## CuGaTe₄Cl₄ [P2₁/c, No. 14]
r²SCAN+rVV10 results
main component Vzz of the EFG tensor at Cu: 0.90 ×10²¹ V/m²
ηQ(Cu): 0.75
magnitude of CQ(Cu): 4.79 MHz
max. NQR freq. (Cu): 2.61 MHz
main component Vzz of the EFG tensor at Ga: 5.40 ×10²¹ V/m²
ηQ(Ga): 0.28

## ScPtAl₅ [P4/mmm, No. 123]
DFT-r2SCAN results
main component Vzz of the EFG tensor at Sc: -0.06 ×10²¹ V/m²
ηQ(Sc): 0.00
magnitude of CQ(Sc): 0.311 MHz
max. NQR freq. (Sc): 0.067 MHz

## CsInHfF₆ [P312, No. 149]
DFT-r2SCAN results
main component Vzz of the EFG tensor at Cs: 1.90 ×10²¹ V/m²
ηQ(Cs): 0.00
magnitude of CQ(Cs): 0.157 MHz
max. NQR freq. (Cs): 0.034 MHz
main component Vzz of the EFG tensor at In: 3.30 ×10²¹ V/m²
ηQ(In): 0.00

## Cs₂CoPd₂S₄ [Fmmm, No. 69]
r²SCAN+rVV10 results
main component Vzz of the EFG tensor at Cs: -5.75 ×10²¹ V/m²
ηQ(Cs): 0.14
magnitude of CQ(Cs): 0.477 MHz
max. NQR freq. (Cs): 0.102 MHz
main component Vzz of the EFG tensor at Co: 11.4 ×10²¹ V/m²
ηQ(Co): 0.83

## UNp2HfN4 [P2/m]
DFT-r2SCAN results
main component Vzz of the EFG tensor at Hf: -9.02 ×10²¹ V/m²
ηQ(Hf): 0.23
magnitude of CQ(Hf): 735 MHz
max. NQR freq. (Hf): 157 MHz

## ZrTiZnN [Cmcm, No. 63]
DFT-r2SCAN results
main component Vzz of the EFG tensor at Zr: 8.09 ×10²¹ V/m²
ηQ(Zr): 0.95
magnitude of CQ(Zr): 34.4 MHz
max. NQR freq. (Zr): 9.18 MHz
main component Vzz of the EFG tensor at Ti: -2.47 ×10²¹ V/m²
ηQ(Ti): 0.62

## Zr₄CoAu [P4/mmm, No. 123]
DFT-r2SCAN results
main component Vzz of the EFG tensor at Co: -2.00 ×10²¹ V/m²
ηQ(Co): 0.00
magnitude of CQ(Co): 20.3 MHz
max. NQR freq. (Co): 4.34 MHz

## Sc₈PdZn₂ [C2/m, No. 12]
DFT-r2SCAN results
main component Vzz of the EFG tensor at Pd: -4.84 ×10²¹ V/m²
ηQ(Pd): 0.55
magnitude of CQ(Pd): 77.3 MHz
max. NQR freq. (Pd): 22.0 MHz
main component Vzz of the EFG tensor at Zn: -4.23 ×10²¹ V/m²
ηQ(Zn): 0.29

## Tl₃Ba₂NpTe₆ [C2/m, No. 12]
r²SCAN+rVV10 results
main component Vzz of the EFG tensor at Ba: 4.54 ×10²¹ V/m²
ηQ(Ba): 0.17
magnitude of CQ(Ba): 25.9 MHz
max. NQR freq. (Ba): 13.0 MHz

## HfS2 [R-3m]
r²SCAN+rVV10 results
main component Vzz of the EFG tensor at Hf: -1.12 ×10²¹ V/m²
ηQ(Hf): 0.00
magnitude of CQ(Hf): 91.7 MHz
max. NQR freq. (Hf): 19.6 MHz
main component Vzz of the EFG tensor at S: -0.51 ×10²¹ V/m²
ηQ(S): 0.00

## Ti₂Ni₃Pt₄ [C2/m, No. 12]
DFT-r2SCAN results
main component Vzz of the EFG tensor at Ti: -1.94 ×10²¹ V/m²
ηQ(Ti): 0.80
magnitude of CQ(Ti): 11.6 MHz
max. NQR freq. (Ti): 2.31 MHz

## hafnon (HfSiO₄)
DFT-r2SCAN results
main component Vzz of the EFG tensor at O: 4.70 ×10²¹ V/m²
ηQ(O): 0.84
magnitude of CQ(O): 2.91 MHz
max. NQR freq. (O): 0.790 MHz